Er3AsSeS (Imm2); r2SCAN+rVV10, for the best-conducting or the mean polarisation; ħω_p of the lowest plasmon (most conductive polarisation or polarisation average): 2.09 eV
ZnIn2Ga2As4Te (P1, triclinic); r2SCAN+rVV10; shear modulus of elasticity: 33 GPa; E: 84 GPa
CaNi2Cu2Si (Cmmm, orthorhombic); r2SCAN; ρ_calc: 6.12 g/cm3; energy relative to the most stable decomposition products: 44 meV per atom; atomisation energy per atom: 4.30 eV per atom; density of states at the Fermi energy: 0.52 per eV per atom
BaAu2SiTe4 (I222, orthorhombic), temperature: 300; r2SCAN+rVV10; c-axis κ_lat at 300 K from first-principles Boltzmann transport (r²SCAN): 0.53 W/(m·K)
SrZn2As2 (P-3m1, trigonal), temperature: 300; Boltzmann equation in r2SCAN; average κ_L at 300 K (BTE, r2SCAN): 5.01 W/(m·K); lattice thermal conductivity along the least conductive direction at 300 K (BTE, r2SCAN): 3.28 W/(m·K); κ_L anisotropy (max/min) at 300 K from the r²SCAN phonon BTE: 1.79; mean ratio of phonon line width to phonon frequency at 300 K (DFT-BTE, r2SCAN): 2.08 %; relative coherence contribution to the lattice thermal conductivity at 300 K (BTE, r2SCAN): 2.36 %
Ba2CdSe3 (Pnma, orthorhombic); r2SCAN+rVV10; calculated E_gap: 2.16 eV
Ba4Al6WO16 (I-4m2), (112) surface; r2SCAN; γ_surf: 1.17 J/m²
zinc-blende cadmium selenide (F-43m, cubic), temperature: 300, mass of: Se, mass: 32.1; Boltzmann equation in r2SCAN, with Se's mass set to 32.1; Tr(κ_ph)/3 at T = 300 K from the phonon Boltzmann equation at the r2SCAN level, with one atomic species assigned a different mass: 10.98 W/(m·K); lattice thermal conductivity along the most conductive direction at 300 K (BTE, r2SCAN, atomic mass of one element changed): 10.98 W/(m·K); lowest directional κ_L at 300 K (r2SCAN, phonon BTE, mass of one element altered): 10.98 W/(m·K); r2SCAN-BTE phonon thermal conductivity anisotropy factor (highest/lowest direction) at 300 K after changing the atomic mass of one element: 1.00; direction-averaged κ_L at 300 K without isotope scattering (r2SCAN phonon BTE, modified atomic mass for one element): 11.57 W/(m·K); mean fractional linewidth ⟨Γ/ω⟩ at T = 300 K from the phonon BTE (r2SCAN, one element assigned a different mass): 0.98 %
Cs3Bi2V2O8(AsO4) (C2/c, monoclinic), (22-1) surface; PBEsol; γ_surf: 0.32 J/m²
Mg2AlC (R-3m, rhombohedral); r2SCAN; transport spin polarization (negative if minority spins dominate): 0.00 %; smallest unscreened plasma frequency for any polarisation direction: 3.12 eV; largest principal plasma frequency: 5.05 eV; resistivity–MFP product: 21.7 10⁻¹⁶ Ω m²; product of bulk resistivity and mean free path along the most favourable axis: 18.0 10⁻¹⁶ Ω m²; resistivity–mean free path product along the least favorable axis: 37.0 10⁻¹⁶ Ω m²
Mn2Co7Ge3 (I4/mmm, tetragonal); r2SCAN; site magnetic moment (max.): 3.29 μB; magnetization: 1.32 T; abs(P(E_F)): 24 %; energy advantage of parallel spin alignment over the best alternative arrangement: 73 meV per magnetic atom
Bi2O5 (C2/c, monoclinic); r2SCAN+rVV10; atomic volume: 13.3 A^3/atom
chalcopyrite silver indium sulfide, temperature: 600, bands: hse06, carriers: holes, doping: 19; perturbation theory (r2SCAN); high-frequency dielectric constant ε_∞ used in the AMSET calculation: 6.6
Ti2V3O10 (Pmn2_1, orthorhombic); r2SCAN+U, with HSE06's ε∞; static dielectric constant: 104.4
Mg3Cd5Se16 (P1), temperature: 600, bands: hse06, carriers: holes, doping: 19; strained cells' stresses (r2SCAN+rVV10); P-wave modulus M as provided to AMSET: 95 GPa
TiTeSe (P3m1, trigonal); r2SCAN+rVV10; ρ_calc: 5.68 g/cm3; energy relative to the most stable decomposition products: -8 meV per atom; atomisation energy per atom: 4.45 eV per atom; density of states at the Fermi energy: 0.34 per eV per atom; vs measured: TiTeSe (CdI2 type, P-3m1): density = 5.79 g/cm³ (X-ray diffraction)
In2Te3 (Cm), carriers: both; HSE06 with spin-orbit coupling where it matters, averaged at 300 K, over all directions; HSE06 mean hole effective mass m_h*: 0.76 m0; vs measured: In2Te3 (α, F-43m): hole mass = 1.23 m_e
(221) LiAg3 surface (Pm-3m, cubic); r2SCAN; work function: 3.85 eV
Zr2BeGeTe (P-6m2, hexagonal); r2SCAN+rVV10; atomic volume: 18.6 A^3/atom
HfZr2N4 (C2/m, monoclinic); HSE06; formation energy from the elements: -1.68 eV per atom
(331) pyrochlore bismuth ruthenate surface; r2SCAN; γ_surf: 0.94 J/m²
(111) Li3Pt2In3 surface (P-4m2, tetragonal); r2SCAN; work function: 3.43 eV
BeTa2SiO8 (I-4m2, tetragonal); r2SCAN; shear modulus of elasticity: 131 GPa; E: 338 GPa
Ra2TiSnO6 (Fm-3m, cubic); G0W0@r2SCAN (with r2SCAN's spin-orbit coupling added); calculated direct QP gap (G₀W₀+SOC): 4.68 eV; lowest direct bandgap relative to the fundamental bandgap (one-shot GW with spin-orbit interaction): 0.14 eV